Computed values

crystal  symmetry  system  functional  remark  net p spin on the atom (in its PAW sphere) [electrons]
monoclinic HfO$_2$  P2$_1$/c  hafnium-site calcium complexed with hafnium-site tungsten, charge +1, spin 1/2, about C1 symmetry, nucleus: O with 2 Hf at 2.09 to 2.22 Å and 1 Ca at 2.27 Å, with the most spin  HSE06  this charge is never the stable one  0.667
low quartz (SiO$_2$)  -  silicon-site germanium complexed with a lithium interstitial defect, charge 0, spin 1/2, about C1 symmetry, nucleus: O with 2 Si at 1.61 Å, 3.35 Å from the atom with the most spin  HSE06  this charge is never the stable one  0.007